Formula	Case	Theory	Remark	Isotropic ¹¹B hyperfine coupling a [MHz]	Axial ¹¹B hyperfine coupling b (A∥ = a + 2b) [MHz]
h-boron nitride	Al replacing B complexed with a B-on-N antisite (AlB–BN), at the measured lattice, charge -1, spin 1/2, about Cs symmetry, nucleus: B with 3 B at 1.62 to 1.82 Å and 1 Al at 1.91 Å, part of the defect and with the most spin	r²SCAN on HSE06 geometries	in a test radical the isotropic part was over 25% off the all-electron value	187	33.0